First-principles data

Within ωB97M-V//ωB97X-D3(BJ), the reactant-side complex in the gas-phase protolytic ligand exchange WCl₅ + (CH₃)₂NNH₂ → W(CH₃N(CH₃)NH)Cl₄ + HCl (doublet spin state) (remark: not checked against measurements; strong spin-orbit coupling is left out) is found to have a ΔH(298 K) relative to separated reactants of -115.4 kJ/mol.

the reactant complex of the gas-phase protolysis Ru(C2H5)Cp(CO)2 + HCOOH → Ru(C2H5)(HCOO)(CO)2 + CpH (singlet state) was studied in r2SCAN-D4//ωB97X-D3(BJ) (remark: not checked against measurements), where its ΔH(298 K) relative to separated reactants equals -24.2 kJ/mol.

Within PW6B95-D3(BJ)//ωB97X-D3(BJ), the reactant complex for gas-phase abstraction from MoOCl₃ by SiH₃ to give MoOCl₂ and SiH₃Cl (spin multiplicity 3) (remark: not checked against measurements) is found to have a ΔH(298 K) relative to separated reactants of -16.9 kJ/mol.

the reactant complex of the gas-phase reaction Hf(CH3O)3Cp + SiH3NHSiH3 → Hf(N(SiH3)2)(CH3O)2Cp + CH3OH (singlet; second reactant: a molecular model of an imide bridge; surface modeled: silicon nitride) was studied in PBE0-D3(BJ)//ωB97X-D3(BJ) (remark: not checked against measurements), where its ΔH(298 K) relative to separated reactants equals -31.2 kJ/mol.

Within PW6B95-D3(BJ)//ωB97X-D3(BJ), an intermediate of the gas-phase ligand exchange Rh(Me-amd)(CO)2 + AlH3 → RhH(CO)2 + AlH2(Me-amd) (singlet, with both the old and the new bonds; Me-amd: N,N'-dimethylacetamidinate) (remark: not checked against measurements) is found to have a ΔH(298 K) relative to separated reactants of -208.8 kJ/mol.

the reactant adduct in the vapor-phase protolysis step ZrCl₄ + HCOOH → Zr(HCOO)Cl₃ + HCl (singlet state) was studied in ωB97M-V//ωB97X-D3(BJ) (remark: not checked against measurements), where its ΔH(298 K) relative to separated reactants equals -74.2 kJ/mol.

Within r2SCAN-D4//ωB97X-D3(BJ), the encounter complex for gas-phase conversion of AlH(CH₃)₂ and SiH₂I₂ into Al(CH₃)₂I and SiH₃I by ligand exchange (singlet state) (remark: not checked against measurements) is found to have a ΔH(298 K) relative to separated reactants of -30.7 kJ/mol.

Within ωB97M-V//ωB97X-D3(BJ), the product complex of the gas-phase ligand exchange MoO2Cl2 + Al(N(CH3)2)3 → MoO2(N(CH3)2)Cl + Al(N(CH3)2)2Cl (singlet state) (remark: not checked against measurements) is found to have a ΔH(298 K) relative to separated reactants of -219.2 kJ/mol.

Within r2SCAN-D4//ωB97X-D3(BJ), the reactant complex for gas-phase abstraction from AlCl₃ by CH₃ to give AlCl₂ and CH₃Cl (doublet spin state) (remark: not checked against measurements) is found to have a ΔH(298 K) relative to separated reactants of -47.2 kJ/mol.

Within PW6B95-D3(BJ)//ωB97X-D3(BJ), an intermediate of the gas-phase oxidative addition NbCp(CO)3 + H2 → NbH2Cp(CO)3 (singlet spin state, old bonds retained alongside the new) (remark: not checked against measurements) is found to have a ΔH(298 K) relative to separated reactants of -74.9 kJ/mol.

Within PW6B95-D3(BJ)//ωB97X-D3(BJ), the product complex of the gas-phase ligand exchange Cu(acac)2 + AlCl3 → Cu(acac)Cl + Al(acac)Cl2 (doublet; acac: acetylacetonate) (remark: not checked against measurements) is found to have a ΔH(298 K) relative to separated reactants of -183.1 kJ/mol.

Within PBE0-D3(BJ)//ωB97X-D3(BJ), the product complex of the gas-phase ligand exchange SiH2Cl2 + Al(N(CH3)2)3 → SiH2ClN(CH3)2 + Al(N(CH3)2)2Cl (singlet state) (remark: not checked against measurements) is found to have a ΔH(298 K) relative to separated reactants of -188.3 kJ/mol.

the product complex of the gas-phase ligand exchange TiCpCl3 + AlH3 → TiHCpCl2 + AlH2Cl (singlet state) was studied in PBE0-D3(BJ)//ωB97X-D3(BJ) (remark: not checked against measurements), where its ΔH(298 K) relative to separated reactants equals -138.5 kJ/mol.

Within r2SCAN-D4//ωB97X-D3(BJ), an intermediate of the gas-phase ligand exchange WF6 + Al(N(CH3)2)3 → W(N(CH3)2)F5 + Al(N(CH3)2)2F (singlet, with both the old and the new bonds) (remark: not checked against measurements) is found to have a ΔH(298 K) relative to separated reactants of -119.3 kJ/mol.

the reactant adduct in the vapor-phase protolysis step BCl₃ + HN(CH₃)₂ → BCl₂N(CH₃)₂ + HCl (singlet state) was studied in ωB97M-V//ωB97X-D3(BJ) (remark: not checked against measurements), where its ΔH(298 K) relative to separated reactants equals -134.7 kJ/mol.

the reactant complex of the gas-phase protolysis CuCl + (CH3)3CNH2 → Cu((CH3)3CNH) + HCl (singlet) was studied in PW6B95-D3(BJ)//ωB97X-D3(BJ) (remark: not checked against measurements), where its ΔH(298 K) relative to separated reactants equals -176.1 kJ/mol.

the product complex of the gas-phase ligand exchange TaCl5 + Al(N(CH3)2)3 → Ta(N(CH3)2)Cl4 + Al(N(CH3)2)2Cl (singlet state) was studied in r2SCAN-D4//ωB97X-D3(BJ) (remark: not checked against measurements), where its ΔH(298 K) relative to separated reactants equals -208.5 kJ/mol.

the reactant complex of the gas-phase reaction Ru(chd)(CO)2 + SiH3NHSiH3 → RuH(N(SiH3)2)(chd)(CO)2 (singlet; second reactant: a molecular model of an imide bridge; surface modeled: silicon nitride; chd: 1,3-cyclohexadiene) was studied in PBE0-D3(BJ)//ωB97X-D3(BJ) (remark: not checked against measurements), where its ΔH(298 K) relative to separated reactants equals -123.3 kJ/mol.

an intermediate of the gas-phase reaction SiCl(CH3)3 + Si(CH3)(OSiH3)3 → Si(CH3)4 + SiCl(OSiH3)3 (singlet, whose only reacting bonds are the old Si-C and the new Si-C; second reactant: a molecular model of a methyl; surface modeled: a low-k organosilicate) was studied in PBE0-D3(BJ)//ωB97X-D3(BJ) (remark: not checked against measurements), where its ΔH(298 K) relative to separated reactants equals 177.8 kJ/mol.

the product complex of the gas-phase abstraction SiHCl3 + NH2 → SiCl3 + NH3 (doublet) was studied in ωB97M-V//ωB97X-D3(BJ) (remark: not checked against measurements), where its ΔH(298 K) relative to separated reactants equals -93.9 kJ/mol.

the product complex for the gas-phase ligand-exchange reaction TiF₄ + AlCl₃ → TiClF₃ + AlCl₂F (singlet state) was studied in PBE0-D3(BJ)//ωB97X-D3(BJ) (remark: not checked against measurements), where its ΔH(298 K) relative to separated reactants equals -99.9 kJ/mol.

Within r2SCAN-D4//ωB97X-D3(BJ), the product complex of the gas-phase ligand exchange Si(CH3)4 + BH3 → SiH(CH3)3 + BH2CH3 (singlet) (remark: not checked against measurements) is found to have a ΔH(298 K) relative to separated reactants of -52.0 kJ/mol.

Within PBE0-D3(BJ)//ωB97X-D3(BJ), the product complex of the gas-phase ligand exchange Ru(acac)2(CO)2 + Si2H6 → RuH(acac)(CO)2 + CH3C(O)CHC(CH3)OSiH2SiH3 (singlet; acac: acetylacetonate) (remark: not checked against measurements) is found to have a ΔH(298 K) relative to separated reactants of -24.7 kJ/mol.

the pre-reactive complex for the oxidative addition reaction Mo(CO)₅ + Si₂H₆ → Mo(SiH₃)₂(CO)₅ in the gas phase (singlet state) was studied in ωB97M-V//ωB97X-D3(BJ) (remark: not checked against measurements), where its ΔH(298 K) relative to separated reactants equals -86.8 kJ/mol.

Within r2SCAN-D4//ωB97X-D3(BJ), the reactant-side complex (gas-phase silylation, InCl₃ + SiH₂Cl₂ → In(SiHCl₂)Cl₂ + HCl) (singlet state) (remark: not checked against measurements) is found to have a ΔH(298 K) relative to separated reactants of -35.6 kJ/mol.

Within r2SCAN-D4//ωB97X-D3(BJ), the product complex for the gas-phase abstraction reaction TiF₄ + SiH₃ → TiF₃ + SiH₃F (doublet spin state) (remark: not checked against measurements) is found to have a ΔH(298 K) relative to separated reactants of -60.2 kJ/mol.

Within PBE0-D3(BJ)//ωB97X-D3(BJ), the product complex for the gas-phase abstraction reaction MoOCl₃ + CH₃ → MoOCl₂ + CH₃Cl (spin multiplicity 3) (remark: not checked against measurements) is found to have a ΔH(298 K) relative to separated reactants of -64.5 kJ/mol.

Within r2SCAN-D4//ωB97X-D3(BJ), a gas-phase Al(CH₃)₂Cl + SiH₂ → Al(SiH₂Cl)(CH₃)₂ insertion intermediate (singlet spin state, old bonds retained alongside the new) (remark: not checked against measurements) is found to have a ΔH(298 K) relative to separated reactants of -164.9 kJ/mol.

the pre-reaction complex in the gas-phase reaction of MoCl₅ with Si(NH₂)(OSiH₃)₃ to give Mo(NHSi(OSiH₃)₃)Cl₄ and HCl (doublet; second reactant: a molecular model of an amino group on oxide; surface modeled: silicon oxynitride) was studied in PBE0-D3(BJ)//ωB97X-D3(BJ) (remark: not checked against measurements), where its ΔH(298 K) relative to separated reactants equals -103.0 kJ/mol.

an intermediate of the gas-phase ligand exchange Cu(Me-amd) + AlH3 → CuH + AlH2(Me-amd) (singlet, with both the old and the new bonds; Me-amd: N,N'-dimethylacetamidinate) was studied in r2SCAN-D4//ωB97X-D3(BJ) (remark: not checked against measurements), where its ΔH(298 K) relative to separated reactants equals -311.0 kJ/mol.

Within r2SCAN-D4//ωB97X-D3(BJ), the product complex for the gas-phase abstraction reaction WO₂Cl₂ + SiH₃ → WO₂Cl + SiH₃Cl (doublet spin state) (remark: not checked against measurements; strong spin-orbit coupling is left out) is found to have a ΔH(298 K) relative to separated reactants of -25.8 kJ/mol.

Within r2SCAN-D4//ωB97X-D3(BJ), the reactant-side complex (gas-phase insertion, SiH₃CH₃ + SiH₂ → CH₃SiH₂SiH₃) (singlet state) (remark: not checked against measurements) is found to have a ΔH(298 K) relative to separated reactants of -77.3 kJ/mol.